Calculated properties

In on Hf's site near the interface of amorphous HfO2 on amorphous InGaZn4O7, 1.1 Å into the amorphous HfO2 from interface 2, at a site bonded to 6 O; HSE06 hybrid DFT (remark: one site in one model; shallow levels aren't counted); stable charge with the Fermi level at the VBM of amorphous InGaZn4O7 1 e; stable charge with the Fermi level at the CBM of amorphous InGaZn4O7 -1 e